DFT results

crystal  symmetry  theory  volume-normalized absorption cross section of a small nanosphere in water (400–700 nm) [μm²/μm³]  volume-normalized absorption cross section of a small nanosphere in water (700–1350 nm) [μm²/μm³]
Nd1 P2 Ru2  I4/mmm  DFT (r2SCAN)  16  7.2
In1 Mg3 Pt2  Cmmm  DFT (r2SCAN)  21  3.4
Mo5 W2  C2/m  DFT (r2SCAN)  9.1  4.9
Mg7 Sc3  C2/m  DFT (r2SCAN)  21  5.3
CuGaSe2 (CGSe)  P3m1  DFT (r2SCAN)  6.2  1.8
V4CAs2N  P-3m1  DFT (r2SCAN)  14  4.3
Ag2 La3 Pd4  C2/m  DFT (r2SCAN)  19  6.9
Al3 Ca3 Pd1 Si2  P-62m  DFT (r2SCAN)  15  4.7